Q: What does r2SCAN give for TaZnZr2 in Pmmm, orthorhombic?
A: The ΔE_f is -0.08 eV per atom.

Q: What does r2SCAN+rVV10 give for HgNaO4Re in Cmcm, orthorhombic?
A: The ΔE_f is -1.60 eV per atom.

Task: estimate the r2SCAN result for In2Mg3Sc3 in Pmmm, orthorhombic.
Answer: ΔE_f -0.31 eV per atom

Q: What does r2SCAN give for AuC2GeNb4 in P-6m2, hexagonal?
A: The ΔE_f is -0.52 eV per atom.

Task: estimate the r2SCAN+rVV10 result for Cl2Cs2F2Hg in I4/mmm, tetragonal.
Answer: ΔE_f -2.13 eV per atom

Q: What does r2SCAN give for Fe6AlGe in P-6m2?
A: The ΔE_f is -0.08 eV per atom.

Task: estimate the r2SCAN result for Cs3O7RbV2 in C2/m, monoclinic.
Answer: ΔE_f -2.48 eV per atom

Q: What does r2SCAN give for CuRu2Sc4 in R-3m, rhombohedral?
A: The ΔE_f is -0.41 eV per atom.